formula & theory & remark & rate per path of exchange with a surface atom (25 °C) [s⁻¹] & rate per path of exchange with a surface atom (100 °C) [s⁻¹] & rate per path of exchange with a surface atom (250 °C) [s⁻¹] & rate per path of exchange with a surface atom (400 °C) [s⁻¹] \\
\hline
a single Co adatom on Ta(110) with Ir in a quarter of its top layer & transition-state theory on RPBE with r2SCAN+rVV10's prefactor & not checked against measurements; may be too low, as the atom has already sunk at this saddle; the added element's arrangement is assumed; the prefactor is assumed, and may be tenfold off & 140 & 18000 & 4.7e+06 & 1e+08 \\